## WSn7O16 (Immm, orthorhombic)
DFT-PBEsol results
remark: the magnetic order is undecided
magnetization M: 0.0 Bohr magnetons per atom

## Zn16PbGe8Si7N32 (P1, triclinic)
r2SCANh results
magnetization M: 0.0 Bohr magnetons per atom

## SnHf2 (I4/mcm, tetragonal)
DFT-r2SCAN results
magnetization M: 0.0 Bohr magnetons per atom

## Bi3Ge6MoO18 (P3, trigonal)
DFT-r2SCAN results
remark: the magnetic order is undecided
magnetization M: 0.1 Bohr magnetons per atom

## CrTe5 (P-1, triclinic)
r2SCAN+rVV10 results
magnetization M: 0.0 Bohr magnetons per atom

## Ni2Mo3N (P4132, cubic)
DFT-r2SCAN results
magnetization M: 0.0 Bohr magnetons per atom

## RaSr2O3 (P-3m1)
DFT-r2SCAN results
magnetization M: 0.0 Bohr magnetons per atom

## VNd8Ag7Cs16Br48 (I4/mmm, tetragonal)
HSEsol results
remark: 4f moments left out; the magnetic order is undecided
magnetization M: 0.1 Bohr magnetons per atom

## In9Cu4Ca11 (Cmmm, orthorhombic)
r2SCAN+rVV10 results
magnetization M: 0.0 Bohr magnetons per atom

## VRh7Se36Cl24 (P1, triclinic)
r2SCAN+rVV10 results
remark: the magnetic order is undecided
magnetization M: 0.0 Bohr magnetons per atom

## Mg2BaO3 (Immm, orthorhombic)
DFT-HSE06 results
magnetization M: 0.0 Bohr magnetons per atom

## Nb3S5 (P1)
r2SCAN+rVV10 results
magnetization M: 0.0 Bohr magnetons per atom

## AgNaCl4 (P21/c, monoclinic)
r2SCAN+rVV10 results
magnetization M: 0.0 Bohr magnetons per atom

## ZnMg2O3 (Cmc21, orthorhombic)
r2SCAN+rVV10 results
magnetization M: 0.0 Bohr magnetons per atom

## Ga4SrO7 (C2/c, monoclinic)
DFT-r2SCAN results
magnetization M: 0.0 Bohr magnetons per atom

## Ru3WSc2 (Cmmm, orthorhombic)
DFT-r2SCAN results
magnetization M: 0.0 Bohr magnetons per atom

## ZnSe2 (P-421m)
DFT-r2SCAN results
magnetization M: 0.0 Bohr magnetons per atom

## ordered Sr0.5Ca0.5Al2O4 (P21, monoclinic)
DFT-r2SCAN results
magnetization M: 0.0 Bohr magnetons per atom

## VCuCaO4 (Cmcm, orthorhombic)
DFT-r2SCAN results
magnetization M: 0.0 Bohr magnetons per atom

## calcium magnesium nitride (P-3m1, trigonal)
r2SCANh results
magnetization M: 0.0 Bohr magnetons per atom

## Nb7Ti8La8Ba12SbO60 (P3m1, trigonal)
DFT-r2SCAN results
magnetization M: 0.0 Bohr magnetons per atom

## AlInS3 (P61, hexagonal)
r2SCAN+rVV10 results
magnetization M: 0.0 Bohr magnetons per atom

## ordered CdTe0.2Se0.8 (I-4, tetragonal)
r2SCAN+rVV10 results
magnetization M: 0.0 Bohr magnetons per atom

## Hg2MgTe3 (Cc, monoclinic)
r2SCANh results
magnetization M: 0.0 Bohr magnetons per atom

## SrAlSiN3 (P21)
DFT-HSE06 results
magnetization M: 0.0 Bohr magnetons per atom

## In11Sb3O24 (P1, triclinic)
DFT-r2SCAN results
magnetization M: 0.0 Bohr magnetons per atom

## Sn8Ga7Pt8Ru (F-43m, cubic)
DFT-PBEsol results
magnetization M: 0.0 Bohr magnetons per atom

## Nb2OsB2 (P4/mnc)
DFT-r2SCAN results
magnetization M: 0.0 Bohr magnetons per atom

## GaPt3Y4 (Pm, monoclinic)
DFT-r2SCAN results
magnetization M: 0.0 Bohr magnetons per atom

## Cu5PdLa3 (P-62m, hexagonal)
DFT-r2SCAN results
magnetization M: 0.0 Bohr magnetons per atom

## PdMnTe4 (C2/m, monoclinic)
DFT-r2SCAN results
remark: the magnetic order is undecided
magnetization M: 0.0 Bohr magnetons per atom

## ordered LiTe0.5S1.5 (P21/c, monoclinic)
r2SCAN+rVV10 results
magnetization M: 0.0 Bohr magnetons per atom